{"compound": "Sr3WO6", "space_group": "C2/m", "system": "-1% biaxial strain in the (010) plane", "method": "SevenNet-l3i5 (machine-learned potential)", "strain energy per atom [meV atom⁻¹]": 1.935, "avg. in-plane stress (+ = tension) [GPa]": -2.037}